Computed values

At the r²SCAN level, PtFe<sub>6</sub>Ni<sub>7</sub> [P4/mmm, no. 123] (at 6 gigapascals) shows a dilatation ΔV/V of -2.743 %.
At the r²SCAN level, Ga<sub>7</sub>N<sub>3</sub>As<sub>4</sub> [R3m, no. 160] (at 8 gigapascals) shows a dilatation ΔV/V of -7.032 %.
According to r²SCAN, SrAu<sub>5</sub>Zn [I-4m2, no. 119] (at 5 gigapascals) has a dilatation ΔV/V of -4.170 %.
According to r²SCAN, AgPt7 [R-3m] (at 2.5 GPa) has a dilatation ΔV/V of -0.998 %.
According to r²SCAN, AgNi<sub>8</sub>In<sub>3</sub> [R3m, no. 160] (at 7.5 gigapascals) has a dilatation ΔV/V of -4.135 %.
At the r²SCAN level, Ag2PbSnO4 [P-6m2] (at 6 GPa) shows a dilatation ΔV/V of -5.474 %.
According to HSE06+D3, carbon dioxide [Pnma, no. 62] (at 3 gigapascals) has a dilatation ΔV/V of -19.45 %.
At the r²SCAN level, ordered InAs<sub>0.2</sub>Sb<sub>0.8</sub> [R-3m, no. 166] (at 4 gigapascals) shows a dilatation ΔV/V of -5.796 %.
According to HSE, PbCdSe<sub>2</sub> [P3m1, no. 156] (at 2 gigapascals) has a dilatation ΔV/V of -4.742 %.
According to HSE, In3Y4BN8 [P3m1] (at 5 GPa) has a dilatation ΔV/V of -3.539 %.
At the r²SCAN level, titanium carbide [P6<sub>3</sub>/mmc, no. 194] (at 4 gigapascals) shows a dilatation ΔV/V of -1.614 %.
At the r²SCAN+D3(BJ) level, NbW3SSe7 [P3m1] (at 1.5 GPa) shows a dilatation ΔV/V of -2.933 %.
At the r²SCAN level, BaVCoP<sub>2</sub> [I-4m2, no. 119] (at 1.5 gigapascals) shows a dilatation ΔV/V of -1.801 %.
At the HSE level, ordered RbO<sub>4</sub>I<sub>0.5</sub>Br<sub>0.5</sub> [I-4m2, no. 119] (at 7.5 gigapascals) shows a dilatation ΔV/V of -19.61 %.
At the HSE level, CsPdC2N2Br [I4/mmm] (at 8 GPa) shows a dilatation ΔV/V of -23.62 %.
According to r²SCAN, La4Ni3O8 [I4/mmm] (at 8 GPa) has a dilatation ΔV/V of -4.700 %.
At the GGA-PBEsol level, ScGaN2 [P3m1] (at 6 GPa) shows a dilatation ΔV/V of -3.555 %.
According to HSE06+D3, tungsten disulfide [P-6m2, no. 187] (at 1.5 gigapascals) has a dilatation ΔV/V of -3.455 %.
According to r²SCAN, Sc4RhAu2Ga [R-3m] (at 4.5 GPa) has a dilatation ΔV/V of -3.586 %.
According to GGA-PBEsol, ErZrBi [P4/nmm, no. 129] (at 3 gigapascals) has a dilatation ΔV/V of -4.109 %.
According to GGA-PBEsol, NiTi [P31m, no. 157] (at 2 gigapascals) has a dilatation ΔV/V of -1.168 %.
At the GGA-PBEsol level, CrPd<sub>2</sub>Ag [P4/mmm, no. 123] (at 16 gigapascals) shows a dilatation ΔV/V of -7.655 %.
At the r²SCAN level, Zr<sub>6</sub>CrAs<sub>2</sub> [P-62m, no. 189] (at 10 gigapascals) shows a dilatation ΔV/V of -6.768 %.
At the rev-vdW-DF2 level, SnVMoS<sub>6</sub> [P3m1, no. 156] (at 2 gigapascals) shows a dilatation ΔV/V of -4.440 %.